Neutral Sn_Te in Ag2ZnSnS2Te2 (Fmm2) (cell size N_atoms = 32) was studied in r2SCAN meta-GGA, where its mean outward relaxation of the nearest neighbours around the defect equals -0.080 Å and its largest displacement of a host atom equals 0.644 Å. Neutral V_Cr in CrMnCoSi (F-43m) (cell size N_atoms = 32) was studied in r2SCAN meta-GGA (remark: doubtful: the cell may not be fully relaxed), where its mean outward relaxation of the nearest neighbours around the defect equals -0.273 Å and its largest displacement of a host atom equals 0.620 Å. Within r2SCAN meta-GGA, neutral V_P (site 5 of 6) in In5Ga3P6As2 (Pm) (cell size N_atoms = 32) is found to have a mean outward relaxation of the nearest neighbours around the defect of -0.103 Å and a largest displacement of a host atom of 0.548 Å. Within r2SCAN meta-GGA, neutral V_Y in YAgS2 (C2/m) (cell size N_atoms = 32) is found to have a mean outward relaxation of the nearest neighbours around the defect of 0.137 Å and a largest displacement of a host atom of 1.275 Å. Neutral V_S (site 1 of 6) in CdHgZn4S6 (P3m1) (cell size N_atoms = 36) was studied in r2SCAN meta-GGA, where its mean outward relaxation of the nearest neighbours around the defect equals -0.348 Å and its largest displacement of a host atom equals 0.595 Å. Within r2SCAN meta-GGA, neutral Ag_In in Ag4InBi (F-43m) (cell size N_atoms = 24) is found to have a mean outward relaxation of the nearest neighbours around the defect of -0.029 Å and a largest displacement of a host atom of 0.054 Å. Within r2SCAN meta-GGA, neutral V_Ge in BaYCu2Ge2 (P-3m1) (cell size N_atoms = 24) is found to have a mean outward relaxation of the nearest neighbours around the defect of 0.174 Å and a largest displacement of a host atom of 0.193 Å. Neutral Fe_Eu in EuFe2P2 (I4/mmm) (cell size N_atoms = 25) was studied in GGA-PBEsol, where its mean outward relaxation of the nearest neighbours around the defect equals -0.009 Å and its largest displacement of a host atom equals 0.071 Å.